Computed values

Crystal	Symmetry	Functional	Volume [Å³ per atom]
RbMn2CuAs2	I4/mmm	r2SCAN+rVV10	23.1